Computed values

crystal & symmetry & case & method & formation energy [eV] \\
\hline
trigonal MgCdZnO$_{3}$ (magnesium cadmium zinc oxide) & P3m1 & neutral Zn vacancy (VZn), pure-element reservoirs, 24-atom supercell & DFT-PBEsol & 5.04 \\